Calculated properties

With PET-OMat-S (machine-learned potential), we obtain for Nb2Pt3 in I4/mmm an elastic constant C44 of 114.0 GPa, a Poisson's ratio (Hill average) of 0.300, a longitudinal speed of sound in a polycrystal of 4.715 km/s, a transverse speed of sound in a polycrystal of 2.521 km/s and an elastic Debye temperature of 330.4 K.

With r2SCAN, we obtain for intermetallic AuPt2Zn in I-4m2 ((001) biaxial strain, ε = -2%) a lattice constant a of 3.937 Å, a lattice constant c of 7.892 Å, a density of 17.72 g/cm³, a mean distance to the nearest neighbour of 2.784 Å, a shortest distance from Zn to its first shell of neighbours of 2.784 Å and a longest distance from Zn to its first shell of neighbours of 2.787 Å.